{"compound": "bilayer of GaSe-type Ga2SeTe (Se-Ga-Ga-Te from the bottom) on ZrSe2 in AbC AccA stacking", "system": "bottom-up stacking notation, uppercase anions, strained into a commensurate 1×1 cell", "method": "LDA", "remark": "not checked against measurements; rough, as the gap is nearly or fully closed", "energy of the valence band top measured from the vacuum level above [eV]": -4.881, "energy of the conduction band bottom with the top-side vacuum level set to zero [eV]": -4.866}
{"compound": "amorphous InZnO_x (In/Zn = 1/3)", "system": "O atom (of a hydroxyl; neighbours Zn at 1.99 Å (which has 4 O), Zn at 1.99 Å (4 O), Zn at 1.99 Å (4 O); H at 1.033 Å; 1.03 Å from the defect) at interstitial H (charge +1; as a hydroxyl; nearest metals Zn at 2.4 Å, Zn at 2.4 Å, Zn at 2.5 Å, Zn at 2.5 Å and In at 3.0 Å)", "method": "HSE06 ΔSCF on r2SCAN geometries", "remark": "a learned potential made the glass; includes a lasting rearrangement of the glass; without the cell's charged background, about 0.2 eV higher per unit of positive charge", "O 1s core-level shift (CLS) from the mean O binding energy in the pristine film [eV]": 0.93}
{"compound": "transition state for the gas-phase protolysis reaction MoO₂I₂ + H₂O₂ → MoO₂(OOH)I + HI", "system": "singlet PES", "method": "ωB97X-D3(BJ)", "forming H–I bond length [Å]": 1.82, "Mayer bond order of the forming H-I bond": 0.60}
{"compound": "Sb-substituted 2H-WSe₂ (P63/mmc, 2.08% of Se replaced, N_Sb = 6.7×10²⁰ cm⁻³)", "system": "neutral dopants periodically arranged in the layered bulk, cell fixed to the undoped r2SCAN+rVV10 one, spin-orbit interaction omitted", "method": "r2SCAN on r2SCAN+rVV10 geometries", "remark": "the same calculation in HSE06 missed its lab check", "computed doping-induced band gap change between the host-like band edges [eV]": -0.041}
{"compound": "hydroxylated anatase TiO₂(001) surface (4.7 terminal OH/nm²)", "system": "Ti atom (in Br3Ti; bonded to 3 Br, and to 2 O of the surface) of the adsorbed product of the step O-H* + TiBr4 → O-TiBr3* + HBr, θ = 0.78 nm⁻²", "method": "r2SCAN ΔSCF on r2SCAN+rVV10 geometries", "remark": "its lab check passed, but had no case like this; the real surface's full reconstruction is left out; the product may have lower forms; less sure for a transition metal in a compound", "ΔEB(Ti 2p3/2) relative to the substrate line [eV]": -0.48, "initial-state Ti 2p3/2 chemical shift referenced to the substrate signal [eV]": -0.44, "final-state component of the Ti 2p3/2 CLS (referenced to the substrate line) [eV]": -0.04}
{"compound": "reaction Ti(C6H6)2(g) + 14 H2(g) + 2 SiH4(g) → TiSi2(s) + 12 CH4(g)", "method": "CCSD(T) with measured sublimation enthalpies and rev-vdW-DF2's formation energy of the solid", "enthalpy of reaction at 298 K [eV]": -13.28}
{"compound": "AbA-BcB-AbA-BcB-CaC-AbA-stacked 6L MoS₂", "system": "site letters run upward through the stack, cations lowercase and anions uppercase", "method": "LDA", "remark": "not checked against measurements", "a (fixed at the monolayer value) [Å]": 3.120, "ΔV (top vacuum − bottom vacuum) [mV]": -251.1, "vertical 2D polarization (up is positive) [pC/m]": -2.223}
{"compound": "H in place of one W atom 1.5 Å below the W(100) surface", "system": "H sits at the side of the vacancy, whose formation is included", "method": "RPBE on rescaled rev-vdW-DF2 geometries", "remark": "the same calculation in rev-vdW-DF2 missed its lab check on pure metals; metastable, as a structure with a displaced host atom lies over 1 eV lower", "substitutional formation energy of H on the W site relative to ½ H₂(g) and bulk W [eV]": 2.13, "seg. energy (ref. like site at depth 4.6 Å, negative favors this site) [eV]": -1.25}
{"compound": "second transition state for Ga–N bond cleavage in the GaN cluster model Ga(NH₂)₂(NH₃)-NHGa(NH₂)₂(NH₃) by HF and H₃O⁺ in aqueous solution", "system": "3 further explicit waters, etchant at 1 mol/L, its parts already together, a path on which the metal first binds the new group; at this point: Ga-N breaks", "method": "B3LYP-D4/C-PCM", "Ga–N_LG distance (LG: leaving group) [Å]": 3.018, "modulus of the imaginary frequency ωi [1/cm]": 145}
{"compound": "reaction HCl* + O* → OH* + Cl* on Mo/N-terminated β-Mo2N(001)", "method": "RPBE//rev-vdW-DF2", "remark": "no saddle, as the path falls straight to the products; the top lies below the separated reactants or products", "energy barrier of the proposed pathway from the isolated adsorbed reactants [eV]": -0.19}
{"compound": "trigonal Cu₂Al₃", "space_group": "P-3m1", "system": "free-standing 2 nm thick (0001) film, 20-atomic-layer slab, Al-terminated on both sides, unrelaxed spacing of 0.95 Å to the subsurface Cu layer", "method": "r²SCAN", "remark": "not checked against measurements; magnetic here, unlike the bulk, perhaps spuriously", "E − E_bulk per atom at 0 K [eV per atom]": 0.122, "excess energy per unit nominal surface area at 0 K [J/m^2]": 1.34}
{"compound": "hexagonal lanthanum oxide", "system": "complex of a zirconium substitutional on lanthanum and a missing oxygen atom, most favourable atomic arrangement for each defect charge", "method": "HSE06", "remark": "not checked against measurements", "lowest principal value of the elastic dipole tensor for q = +1, EF = E_VBM (positive = expansive) [eV]": -5.5, "middle eigenvalue of the elastic dipole tensor, charge state +1, EF at the valence band maximum (positive for lattice expansion) [eV]": -4.0, "highest elastic dipole principal value for the defect with charge +1, Fermi level at the top of the valence band (expansion positive) [eV]": 0.4}
{"compound": "In on Hf's site near the interface of amorphous HfO2 on amorphous In2O3", "system": "0.4 Å into the amorphous HfO2 from interface 1, at a site bonded to 6 O, Fermi level at the VBM of amorphous In2O3, against tetragonal In and hcp Hf", "method": "r²SCAN", "remark": "one site in one model; not checked against measurements", "E^f (q = +1) [eV]": 6.35, "E^f (q = 0) [eV]": 7.13}
{"compound": "surface reaction N₂H₄(ads) → 2 NH₂(ads) on Rh(111) with 1.9 EtCp per nm² coadsorbed", "system": "in-plane cell area 1.57 nm²", "method": "harmonic transition-state theory on RPBE//rev-vdW-DF2", "remark": "any barrier to entering the layer is left out", "log10 of the reactive sticking coefficient at 300 °C, neglecting site blocking by the layer": -6.5}
{"compound": "bare Ge(100) p(2x2) slab with tilted dimers", "system": "one impact of a neutral 15 eV Ar atom, perpendicular incidence, path 1.00 Å from one Ge lying 1.6 Å below the top and 1.57 Å from a second Ge lying 3.0 Å below the top, slab temperature 0 K, depths referenced to the highest host atom, positive downward", "method": "r2SCAN molecular dynamics", "remark": "one trajectory, not a mean", "nearest-neighbor distance of the projectile at t = 1.3 fs [Å]": 3.91, "nearest-neighbor distance of the projectile at t = 8.9 fs [Å]": 3.49, "nearest-neighbor distance of the projectile at t = 16.6 fs [Å]": 2.99, "nearest-neighbor distance of the projectile at t = 24.4 fs [Å]": 2.53, "nearest-neighbor distance of the projectile at t = 33 fs [Å]": 2.03, "nearest-neighbor distance of the projectile at t = 39.2 fs [Å]": 1.87}
{"compound": "free-standing ZrO₂ slab (parent phase: polar orthorhombic Pca21, orientation: (100), cation layers: 6)", "system": "polar axis ∥ c, 1 (3 O → 2 N)/26 Å² per face", "method": "one-shot HSE06 on r2SCAN+rVV10 orbitals and geometries", "remark": "not checked against measurements; the k-mesh can miss a band edge", "bulk-referenced electron affinity (average of the two surfaces) [eV]": 3.14}
{"compound": "amorphous InGaO_x (In/Ga = 1/2)", "system": "Ga atom (bonded to 4 O; to 5 O without the defect; 2.82 Å from the defect) at interstitial H (charge -1; as H on metal; nearest metals Ga at 1.6 Å, In at 2.1 Å, Ga at 2.8 Å, Ga at 2.8 Å and Ga at 2.8 Å)", "method": "HSE06 on r2SCAN geometries", "remark": "such values missed their lab check; a learned potential made the glass; usually not the lowest form at this charge", "quadrupole interaction constant C_Q of the ⁷¹Ga nucleus [MHz]": 20.1}
{"compound": "hydroxylated (101) face of α-cristobalite SiO₂ with 4.9 OH nm⁻² present as single silanols", "system": "band of the bend of CH bonded to two C (the 6th highest in wavenumber of 8 such; one mode per cell) at the reacting site after the step O-H* + SiPh(OMe)3 → O-SiPh(OMe)2* + MeOH, in-plane cell area of 1.6 nm²", "method": "PBEsol", "remark": "not checked against measurements; another conformer than in r2SCAN+rVV10; the product may have lower forms; rough, from few k-points", "IIR per cell (in-plane, x + y) [km/mol]": 0.1}
{"compound": "clean (110) facet of RuO₂", "system": "ordered monolayer of the alcohol C4H10O (R-OH → RO* + H*, R = butyl, H* on a surface anion), 5.1 × 10¹⁴ molecules/cm², 2 per cell", "method": "r2SCAN+rVV10 on rev-vdW-DF2 geometries", "remark": "not checked against measurements; r2SCAN+rVV10's magnetism here may be an artefact; protons moved, so the layer isn't quite the equation's product; without spin, though the layer may be magnetic", "reaction energy per molecule relative to the uncoated surface and gas-phase molecules (negative = favorable) [eV]": -1.89}
{"compound": "the reaction Ru(acac)2(CO)2* → Ru(acac)2(CO)* + CO* on Ru(0001) precovered with 13.2 Al per nm²", "system": "1.59 nm² cell, acac: acetylacetonate", "method": "RPBE//rev-vdW-DF2", "remark": "the barrier may be far too high, as the path may not begin at the reactant's lowest pose; the surface itself rearranges; the search may have missed a lower arrangement of the layer", "saddle-point energy with respect to the gaseous reactant [eV]": 1.38}
{"compound": "polar orthorhombic (Pca21) HfO2 with Sc on 12.5% of the cation sites and compensating vacancies on 3.12% of the O sites", "system": "(001) film at -2% biaxial strain, one quasi-random Hf28Sc4O62 cell, uniform polarization reversal with the polar and spacer layers swapping roles", "method": "LDA", "remark": "not checked against measurements", "barrier height for polarization switching [meV per formula unit]": 60.4, "energy of the switched state relative to the initial state, with the dopant sites unchanged [meV per formula unit]": 39.4, "½ΔP on switching, c-axis component [μC/cm2]": 50.6}
{"compound": "interstitial N₂ molecule in a-InGaZnO of composition In:Ga:Zn = 2:1:1", "system": "averaged over sites neighbouring voids", "method": "r2SCAN + transition-state theory", "remark": "a learned potential made the glass; not checked against measurements; a lower hop is often missed; one hop doesn't show how mobile it is", "log₁₀(k/s⁻¹) of the lowest-barrier N₂ migration hop at 100 °C, q = 0": -13.2, "log₁₀(k/s⁻¹) of the lowest-barrier N₂ migration hop at 250 °C, q = 0": -6.0, "log₁₀(k/s⁻¹) of the lowest-barrier N₂ migration hop at 400 °C, q = 0": -2.0}
{"compound": "α-alumina", "system": "complex of a calcium substitutional on aluminum and an yttrium substitutional on aluminum, charge 0, spin 1/2, about C1 symmetry, nucleus: Al with 6 O at 1.84 to 1.98 Å, 1.98 Å from the atom with the most spin", "method": "DD-PBE0 on HSE06 geometries", "remark": "the isotropic part lacks core polarization", "²⁷Al Fermi contact coupling A_iso [MHz]": -13.2, "b(²⁷Al) = (A∥ − A_iso)/2 [MHz]": 1.84}
{"compound": "amorphous-phase Na₂Si₂O₅", "system": "reaction Na-O + NH3 → Na-NH2 + H-O of one molecule with one Na-O bond, site: one bond selected for low TS energy, length: 2.27 Å, attacked Na neighbours: 4 O, leaving O neighbours: 1 Si + 3 Na, angles to the bond at O: 88°, 120°, 139°", "method": "transition-state theory on r2SCAN+rVV10", "remark": "not checked against measurements; a learned potential made the glass; other bonds change too; may be several orders of magnitude too high; the search is unsure in glasses with a metal; rough, as the saddle's unstable mode wasn't resolved; includes a lasting rearrangement of the glass; a higher saddle may lie on the way; no tunnelling or back reaction", "decadic logarithm of the rate in s⁻¹, normalised per bond, with the dissolved molecules in equilibrium with 1 bar of gas at 25 °C": -6.5}